DFT results

According to DFT-PBE, TiWO4 [No. 65] ([001] axis strained uniaxially by -0.5%) has a calculated band gap of 0.00 eV.
According to DFT-HSE06, ScGaN2 [No. 156] (lattice parameters set to GaAlN2 values) has a calculated band gap of 4.52 eV.
At the DFT-PBEsol level, TiRuS4 [No. 65] (pressurized to 2.5 GPa) shows a calculated band gap of 0.00 eV.
At the WC level, TiLaO3 [No. 156] (lattice parameters set to LaLuO3 values) shows a calculated band gap of 0.00 eV. In experiments on unstrained TiLaO3 (perovskite), the band gap is 0.2 eV (Mott insulator).